r²SCAN+rVV10 and r²SCAN predicts that orthorhombic As2 K2 Si1 (space group Ibam) has a centre of the most intense infrared absorption band of 344 cm-1, an intensity of the strongest IR band of 815 km/mol, an infrared intensity sum of 1200 km/mol and a highest longitudinal-optic (LO) polar mode frequency of 407 cm-1.
r²SCAN+rVV10 gives Mg2Ga2Te5 (space group P-3m1) (at 300 K) a v_median of heat carriers along the axis of smallest κ of 1.3 km s⁻¹ and a median τph (heat carriers, lowest-κ direction) of 78 ps.
r²SCAN+U+rVV10 and HSE06 predicts that C2H9FeNO7P2 (space group P-1) has a highest longitudinal-optic (LO) polar mode frequency of 3528 cm-1.
r²SCAN+SOC gives orthorhombic Ca₂Si (space group Pnma) (remark: The undoped crystal's own electrons and holes change the coefficient by 10 μV/K or more up to 10¹⁸ per cm³ at 600 K and up to 10¹⁹ at 900 K, and the second set's often at heavier doping and lower temperature too. Those values, of which some even have their sign reversed, hang on the gap, and on giving electrons and holes the same relaxation time. r2SCAN usually makes a gap too narrow. HSE06 gives these bands a gap of 0.71 eV) an intrinsic Seebeck coefficient along the c axis at room temperature of -415 μV K⁻¹, an intrinsic Seebeck coefficient along the c axis at 600 K of -294 μV K⁻¹ and an intrinsic Seebeck coefficient along the c axis at 900 K of -277 μV K⁻¹.
r²SCAN+rVV10 predicts that trigonal Mg1 Se2 Zn1 (space group P3m1) (temp. 300 K) has a median phonon MFP for thermal transport of 74 nm, a median vg (heat carriers) of 2.0 km s⁻¹ and a median τph (heat carriers) of 37 ps.
r²SCAN+SOC predicts that n-type carriers in orthorhombic H9 In1 N2 O8 P2 (space group Fdd2) has a Seebeck coefficient at 900 K and a carrier concentration of 1e+18 cm⁻³ of -538 μV K⁻¹, a Seebeck coefficient at 900 K and a carrier concentration of 1e+19 cm⁻³ of -341 μV K⁻¹ and a Seebeck coefficient at 900 K and a carrier concentration of 1e+20 cm⁻³ of -159 μV K⁻¹.
r2SCAN gives tetragonal As2 Rh2 Sr1 (space group I4/mmm) a median phonon energy weighted by contribution to the resistivity at 77 K of 7.0 meV.
r²SCAN+SOC gives Mg2ZnP2 (space group P3m1) an intrinsic a-axis conductivity per unit relaxation time (σa/τ) at T = 900 K of 0.0030 ×10¹⁸ per Ω m s and an undoped conductivity σ along lattice vector c divided by scattering time τ at 900 K of 0.0029 ×10¹⁸ per Ω m s.